Simulation summary

Formula	Symmetry	System	Theory	Result
GeTeSe4	Cmmm	at 6 GPa	PBEsol	volume 24.0 Å³ per atom
Y7GaN8	P3m1	at the lattice parameters of In7GaN8	PBEsol	mean distance to the nearest neighbour 2.103 Å; mean distance from the Y site to its 4 nearest neighbours 2.156 Å